First-principles data

| formula | system | theory | remark | ratio of reverse rate constants for H and D, k<sub>r</sub>(H)/k<sub>r</sub>(D), at 125 °C | ratio of reverse rate constants for H and D, k<sub>r</sub>(H)/k<sub>r</sub>(D), at 400 °C |
|---|---|---|---|---|---|
| SiO<sub>2</sub> on pseudomorphic Si<sub>0.5</sub>Ge<sub>0.5</sub>(001) with the in-plane lattice constant of Si | Si dangling bond (backed by two Si and one Ge, a model of the Pb1 centre) near the interface, 1.0 Å into the Si0.5Ge0.5 from interface 1, total charge 0, reaction: Si• + H2O → Si-OH + H | r2SCAN + harmonic transition-state theory | one path at one site in one model; the released atom ends up bonded, not free; an end point may not be fully relaxed; the products have a lower arrangement; the end differs between HSE06 and r2SCAN; only H's modes are counted; no tunnelling; not checked against measurements | 2.4 | 1.8 |
| dangling-bond center P2O≡In• near the interface between Al<sub>2</sub>O<sub>3</sub> and an In-terminated InP(001) substrate | 0.4 Å into the InP from interface 2, the lower cation-terminated (001) face of InP against Al2O3, total charge +1, reaction: In-H → bare In + H in a nearby bond | r2SCAN + harmonic transition-state theory | one path at one site in one model; the bonds that change differ from those named; the products have a lower arrangement; only H's modes are counted; no tunnelling; not checked against measurements | 2.0 | 1.6 |